Computed values

Q: What does revTPSS give for Mo₂As₂P (Imm2) (Imm2 order with 30% unlike pairs) (remark: doubtful: it includes the strain energy of another functional's geometry)?
A: The enthalpy of formation is -0.30 eV/atom.

Q: What does MACE-MPA-0 (machine-learned potential) give for CdMg₂SSe₂ (Imm2)?
A: The enthalpy of formation is -1.08 eV/atom.

Task: estimate the AM05 result for Ba₄SrCdN₂Bi₂ (Cmmm).
Answer: enthalpy of formation -0.86 eV/atom

Task: estimate the HSE06+D3(BJ) result for ZrSn₂Se₆ (P3̄1m) (remark: doubtful: it includes the strain energy of another functional's geometry).
Answer: enthalpy of formation -0.73 eV/atom